DFT results

crystal  space group  method  remark  conduction-band effective mass [m_0]
CdAlPSe  R3m  mBJ  -  0.19
Mg3CdSTe3  R3m  AM05  -  0.17
Cu2GaAlSe3S  P1  r²SCAN  -  0.15
TiRhAs  F-43m  GGA-PBEsol  -  0.59
HgPb3S3Se  R3m  HISS  doubtful  0.23
Cs2Rb2OBr2  I4/mmm  r²SCAN+D3(BJ)-ATM  -  0.40
Li2AgBiS4  I-42m  r²SCAN+D4  -  0.38
BeMgCd2Se4  P-42m  r²SCAN  -  0.17
LiYS2  P-3m1  TASK  -  0.62
AgZnInS3  Cm  optB88-vdW  -  0.10
Cs3RbPd2Te4  C2  GGA-PBEsol  doubtful  0.56
Ba2SnTe3  P-3m1  LDA  -  0.24
Ba2GaTaO6  Fm-3m  r²SCAN  doubtful  1.24
KTlCu4Nb2S8  Pm  r²SCAN  -  0.85
SrPdH4  Immm  HSE06  doubtful  0.48
BiSb3O6  Pc  GGA-PBEsol  -  0.53